hexagonal AlN in #186, cleavage along a (10-10) plane doped with Ge at Al sites, wurtzite structure, 1.62 Ge per nm² or 1 per 4 primitive cells of the plane, neutral cell, cut between atomic planes 1.79 Å apart, with Al and N outermost on both sides by PBEsol on rescaled r²SCAN geometries (remark: not checked against measurements; may depend on the slab's thickness) -> change in relaxed work of separation per Ge atom (bulk-to-surface segregation energy, negative if embrittling) -2.72 eV, relaxed (W_sep − W_sep,pure)/W_sep,pure -15.0 %, energy per unit cross-sectional area to cleave into two relaxed surfaces 3.99 J/m^2